Computed values

With r2SCAN molecular dynamics, we obtain for a recoiling N atom in Si3N4 (β-Si3N4 structure, off the threefold axes, bonded to 3 Si, 182-atom cell at 0 K, kicked along [-0.5 1 -0.5 -0.02], 62° from pointing at a bonded neighbour, on a line that passes 0.0 Å from the N atom 4.8 Å ahead) a peak kinetic energy of any non-PKA atom (11.9 eV recoil) of 0.9 eV, a peak kinetic energy of any non-PKA atom (14.3 eV recoil) of 1.1 eV, a peak kinetic energy of any non-PKA atom (17.2 eV recoil) of 1.5 eV, a peak kinetic energy of any non-PKA atom (20.6 eV recoil) of 2.9 eV, a peak kinetic energy of any non-PKA atom (24.8 eV recoil) of 5.7 eV and a peak kinetic energy of any non-PKA atom (27.1 eV recoil) of 7.2 eV.
With r2SCAN molecular dynamics, we obtain for a primary knock-on carbon atom in silicon carbide (F$\bar{4}$3m) (struck atom coordinated to 4 Si, 184 atoms per cell, 0 K, momentum transfer along [1 0.08 0.09], 55° off the direction to a bonded atom, C lying 4.3 Å downrange at a lateral offset of 0.5 Å) a peak kinetic energy of any non-PKA atom (11.9 eV recoil) of 2.0 eV, a peak kinetic energy of any non-PKA atom (14.3 eV recoil) of 2.0 eV, a peak kinetic energy of any non-PKA atom (17.2 eV recoil) of 2.8 eV, a peak kinetic energy of any non-PKA atom (20.6 eV recoil) of 1.7 eV, a peak kinetic energy of any non-PKA atom (22.6 eV recoil) of 2.2 eV and a peak kinetic energy of any non-PKA atom (24.8 eV recoil) of 2.7 eV.
Calculations on a primary knock-on silicon atom in silica (α-quartz structure, bonded to 4 O, 180-atom cell at 0 K, kicked about 3° off the line of one of its bonds, away from that neighbour, 66° from pointing at a bonded neighbour, 68° from the c axis, on a line that passes 1.4 Å from the Si atom 4.7 Å ahead) with r2SCAN molecular dynamics yield a peak kinetic energy of any non-PKA atom (11.9 eV recoil) of 1.3 eV, a peak kinetic energy of any non-PKA atom (14.3 eV recoil) of 1.4 eV, a peak kinetic energy of any non-PKA atom (17.2 eV recoil) of 1.7 eV, a peak kinetic energy of any non-PKA atom (20.6 eV recoil) of 2.4 eV, a peak kinetic energy of any non-PKA atom (24.8 eV recoil) of 1.3 eV and a peak kinetic energy of any non-PKA atom (29.7 eV recoil) of 2.6 eV.
Calculations on a primary knock-on oxygen atom in magnesium oxide (Fm$\bar{3}$m) ([0.2 -0.44 1] recoil in a 184-atom cell at 0 K, 6-fold Mg coordination, launched 26° from the vector to a bonded neighbour, initial line of flight passing 0.8 Å from the Mg atom 4.6 Å ahead) with r2SCAN molecular dynamics yield a peak kinetic energy of any non-PKA atom (39.1 eV recoil) of 10.1 eV and a peak kinetic energy of any non-PKA atom (42.8 eV recoil) of 10.8 eV.
Calculations on a primary knock-on arsenic atom in gallium arsenide (F$\bar{4}$3m) (PKA bonded to 4 Ga, 144-atom supercell, T = 0 K, recoil about 3° off [111] and 68° from the direction to a bonded neighbor, impact parameter 2.1 Å with the Ga atom 4.2 Å ahead) with r2SCAN molecular dynamics yield a peak kinetic energy of any non-PKA atom (6.91 eV recoil) of 0.9 eV, a peak kinetic energy of any non-PKA atom (8.29 eV recoil) of 0.7 eV, a peak kinetic energy of any non-PKA atom (9.95 eV recoil) of 0.9 eV, a peak kinetic energy of any non-PKA atom (10.9 eV recoil) of 2.2 eV and a peak kinetic energy of any non-PKA atom (11.9 eV recoil) of 0.4 eV.
Calculations on a recoiling C atom in C (Fd-3m) (bonded to 4 C, 184-atom cell at 0 K, kicked about 3° off [110], 37° from pointing at a bonded neighbour, on a line that passes 0.1 Å from the C atom 2.5 Å ahead) with r2SCAN molecular dynamics yield a peak kinetic energy of any non-PKA atom (11.9 eV recoil) of 1.8 eV, a peak kinetic energy of any non-PKA atom (17.2 eV recoil) of 2.4 eV, a peak kinetic energy of any non-PKA atom (20.6 eV recoil) of 2.7 eV, a peak kinetic energy of any non-PKA atom (24.8 eV recoil) of 3.2 eV, a peak kinetic energy of any non-PKA atom (29.7 eV recoil) of 4.2 eV and a peak kinetic energy of any non-PKA atom (35.7 eV recoil) of 3.9 eV.
Calculations on a primary knock-on germanium atom in ordered Si$_{0.5}$Ge$_{0.5}$ (F$\bar{4}$3m) ([-0.2 -1 -0.57] recoil in a 144-atom cell at 0 K, 4-fold Si coordination, launched 29° from the vector to a bonded neighbour, initial line of flight passing 1.2 Å from the Si atom 2.1 Å ahead) with r2SCAN molecular dynamics yield a peak kinetic energy of any non-PKA atom (6.91 eV recoil) of 2.0 eV, a peak kinetic energy of any non-PKA atom (8.29 eV recoil) of 2.5 eV, a peak kinetic energy of any non-PKA atom (9.95 eV recoil) of 3.0 eV, a peak kinetic energy of any non-PKA atom (11.9 eV recoil) of 3.6 eV, a peak kinetic energy of any non-PKA atom (14.3 eV recoil) of 4.3 eV and a peak kinetic energy of any non-PKA atom (17.2 eV recoil) of 5.1 eV.
With r2SCAN molecular dynamics, we obtain for a primary knock-on germanium atom in germanium (Fd$\bar{3}$m) ([-0.04 -0.73 1] recoil in a 144-atom cell at 0 K, 4-fold Ge coordination, launched 35° from the vector to a bonded neighbour, initial line of flight passing 0.6 Å from the Ge atom 4.0 Å ahead) a peak kinetic energy of any non-PKA atom (20.6 eV recoil) of 4.6 eV, a peak kinetic energy of any non-PKA atom (24.8 eV recoil) of 5.2 eV, a peak kinetic energy of any non-PKA atom (29.7 eV recoil) of 5.7 eV, a peak kinetic energy of any non-PKA atom (35.7 eV recoil) of 7.0 eV, a peak kinetic energy of any non-PKA atom (42.8 eV recoil) of 10.4 eV and a peak kinetic energy of any non-PKA atom (46.9 eV recoil) of 12.6 eV.
With r2SCAN molecular dynamics, we obtain for a primary knock-on oxygen atom in disilicon dinitride oxide (sinoite structure, c < b < a, PKA bonded to 2 Si, 200-atom supercell, 0 K, recoil along [-0.25 0.08 -1], 75° from the direction to a bonded neighbor, impact parameter 0.5 Å with the Si atom 4.8 Å ahead) a peak kinetic energy of any non-PKA atom (9.95 eV recoil) of 0.6 eV, a peak kinetic energy of any non-PKA atom (10.9 eV recoil) of 0.4 eV and a peak kinetic energy of any non-PKA atom (11.9 eV recoil) of 0.5 eV.
Calculations on a primary knock-on oxygen atom in aluminum oxide (structure: corundum, PKA coordination: 4 Al, cell: 190 atoms, temperature: 0 K, recoil angle to a bond axis: ~3° (toward that neighbor), angle from head-on to a bonded neighbor: 3°, angle to c axis: 120°, impact parameter: 0.1 Å (Al atom 1.9 Å ahead)) with r2SCAN molecular dynamics yield a peak kinetic energy of any non-PKA atom (42.8 eV recoil) of 29.4 eV.
With r2SCAN molecular dynamics, we obtain for a primary knock-on oxygen atom in hafnia (baddeleyite-type monoclinic phase with a < b < c and β = 99°, 192-atom cell, T = 0 K, primary knock-on atom bonded to 4 Hf, launched ~3° off [001] and 50° from head-on with a bonded neighbour, aimed to miss the O atom 2.6 Å ahead by 0.2 Å) (remark: may be off, as a trajectory didn't conserve energy well) a peak kinetic energy of any non-PKA atom (20.6 eV recoil) of 4.9 eV.
Calculations on a primary knock-on silicon atom in silicon (Fd$\bar{3}$m) (PKA bonded to 4 Si, 144-atom supercell, T = 0 K, recoil about 3° off [210] and 38° from the direction to a bonded neighbor, impact parameter 1.4 Å with the Si atom 3.6 Å ahead) with r2SCAN molecular dynamics yield a peak kinetic energy of any non-PKA atom (6.91 eV recoil) of 2.3 eV, a peak kinetic energy of any non-PKA atom (9.95 eV recoil) of 2.4 eV, a peak kinetic energy of any non-PKA atom (11.9 eV recoil) of 2.5 eV, a peak kinetic energy of any non-PKA atom (14.3 eV recoil) of 2.8 eV, a peak kinetic energy of any non-PKA atom (15.7 eV recoil) of 2.9 eV and a peak kinetic energy of any non-PKA atom (17.2 eV recoil) of 3.3 eV.